At the r²SCAN level, an O atom (bonded to 4 In; 3.80 Å from the defect) at interstitial H (charge -1; as a hydroxyl; nearest metals In at 2.6 Å, In at 2.6 Å, In at 2.7 Å, In at 2.7 Å and In at 3.1 Å) in amorphous In-Ga-O with In:Ga = 3:1 (remark: not checked against measurements; a learned potential made the glass; metals trap two of the electrons, and in HSE06 such forms are almost never as stable as charge +1; includes a lasting rearrangement of the glass; without the cell's charged background, about 0.2 eV higher per unit of positive charge; with the core hole its sign may differ) shows an initial-state O 1s binding energy relative to the average for oxygen in the defect-free film of -0.21 eV and an O 1s binding energy shift in the initial-state approximation, relative to the same atom without the defect of 0.23 eV.

According to r²SCAN+rVV10, the reaction Si-O + H2S → Si-SH + H-O of one molecule with one Si-O bond in borophosphosilicate glass with three B and two P to 14 Si (modelled as Si28B6P4O75) (at one 1.66 Å bond picked for a low transition state, with the attacked Si bonded to 4 O, and the leaving O to 1 P and 1 Si at an angle of 123° to the bond) (remark: this method missed its lab check on reaction energies; the glass is a bond-switching model; other bonds change too; includes a lasting rearrangement of the glass) has a product-state energy with the free molecule plus empty glass as the zero of energy (negative = more stable) of 0.09 eV.

At the ωB97M-V/C-PCM//B3LYP-D4 level, the aqueous cleavage of the Si-Br bond of Si(SiH3)3-Br (a cluster model of silicon after a halogen's etch) by HF2⁻ (no further explicit waters, etchant at 1 mol/L, associative path) (remark: this method missed its lab check; rough, as its top isn't a saddle; with so few waters the barrier may be far off) shows an effective activation Gibbs energy at 25 °C (maximum rise above the lowest preceding minimum, reactants included) of 23.1 kJ/mol and a log10(k_Eyring/s⁻¹) per bond at 25 °C with 1 mol/L etchant of 8.7.

According to RPBE//r²SCAN+rVV10, the reaction O-H* + SiH3(NiPr2) → O-SiH3* + HNiPr2 (first ligand exchange) on GaN(0001) surface with OH on three out of every four top Ga atoms and H2O on the fourth (1.05 nm² supercell) (remark: not checked against measurements; the polar slab has an unscreened field) has an adsorption energy prior to reaction, negative for binding of 0.37 eV and a best-site reaction energy including product desorption, from separated reactants to separated products (best of the sites found) of -0.46 eV.

According to ωB97M-V//ωB97X-D3(BJ), gaseous TeCl(NMe2) (name: chloro(dimethylamido)tellurium) (remark: not checked against measurements; the ion is at best metastable) has an adiabatic ionization energy of 7.88 eV.

At the RPBE//r²SCAN+rVV10 level, the reaction SiH3* + H* → SiH4(g) (recombinative desorption) at two neighbouring top atoms (Al-SiH3 and Al-H) on otherwise H-covered AlN(0001) (H on three top atoms in four, 1.00 nm² cell) (remark: not checked against measurements) shows a reaction energy ΔE_r to the isolated products of 2.24 eV.

At the HISS + one-dimensional multiphonon theory with HSE06 coupling level, the Bi_Si–Te_Si complex in c-Si (net spin moment: 1 μB for charge +2, 0 μB for charge +1) (remark: one charge is never the lowest (negative U); it has rearranged away from the named sites; the pair isn't bound at some charges; one vibration describes it poorly; such values missed their lab check badly, and real capture can be far faster) shows a direct nonradiative multiphonon hole capture cross section at T = 300 K, initial charge state +1 of 2.3e-16 cm².

At the TASK on r²SCAN geometries level, ZnSe (F-43m) with Cl on 3.12% of the Se sites (6.9×10²⁰ cm⁻³) (periodic array of neutral dopants, at the undoped r2SCAN lattice, no spin-orbit coupling) (remark: the same calculation in HSE06 missed its lab check) shows a calculated bandgap shift upon doping, measured between the host-like band edges of -0.042 eV.